DFT results

zinc blende ZnSe, at the r2SCAN geometry by r2SCAN with independent particles and HSE06's gap, at long wavelengths -> refractive index 2.46, birefringence Δn 0.000 [measured: refractive index = 2.44 (in the infrared)]
aluminum antimonide in F-43m, No. 216 by PBE0 (remark: of the electrons alone, at long wavelengths) -> refractive index 3.12, birefringence Δn 0.000 [measured: refractive index = 3.2 (optical region)]
orthorhombic lead hafnate in Pbam, No. 55 by HSEsol (remark: of the electrons alone, at long wavelengths) -> refractive index 2.29, birefringence Δn 0.0365
potassium periodate in I4_1/a, No. 88 by PBE0 (remark: of the electrons alone, at long wavelengths) -> refractive index 1.57, birefringence Δn 0.0224 [measured: refractive index = 1.6205 (tetragonal, at 589 nm)]
alpha-lithium iodate by HSEsol (remark: of the electrons alone, at long wavelengths) -> refractive index 1.85, birefringence Δn 0.127 [measured: refractive index = 1.86 (single crystal), size of the birefringence = 0.1406 (α, single crystal, at 1060 nm)]
spinel zinc gallate in Fd-3m, No. 227 by DFT-PBEsol (remark: of the electrons alone, at long wavelengths) -> refractive index 2.06, birefringence Δn 0.000 [measured: refractive index = 2.074 (spinel, single crystal, at 300 nm, ellipsometry)]
Bi2O2Se in I4/mmm by RPBE (remark: of the electrons alone, at long wavelengths) -> refractive index 3.54, birefringence Δn 0.492
lead(II) oxide in P4/nmm, No. 129 by revPBE+D3 (remark: of the electrons alone, at long wavelengths) -> refractive index 2.60, birefringence Δn 0.169 [measured: refractive index = 2.67 (litharge, average index), size of the birefringence = 0.13 (litharge, at 671 nm, ordinary minus extraordinary index, Li light)]
chalcopyrite copper gallium sulfide, at the r2SCAN geometry by r2SCAN with independent particles and r2SCAN's gap (remark: at long wavelengths) -> refractive index 2.77, birefringence Δn 0.0170 [measured: refractive index = 2.67 (chalcopyrite), size of the birefringence = 0.0057 (ne < no)]
scheelite-type CaMoO4 in I41/a, on the r2SCAN+D4 structure by DFT-r2SCAN (remark: of the electrons alone, at long wavelengths) -> refractive index 1.94, birefringence Δn 0.00263 [measured: refractive index = 1.974 (powellite, tetragonal, at 589 nm), size of the birefringence = 0.011 (powellite, at 589 nm)]
rock salt calcium sulfide in Fm-3m, No. 225, at the r2SCAN geometry by r2SCAN with independent particles and r2SCAN's gap, at 589 nm -> refractive index 2.31, birefringence Δn 0.000
yttrium gallium garnet (Y3Ga5O12) by HSE06+D3 (remark: of the electrons alone, at long wavelengths) -> refractive index 1.91, birefringence Δn 0.000 [measured: refractive index = 1.93 (single crystal, at 633 nm)]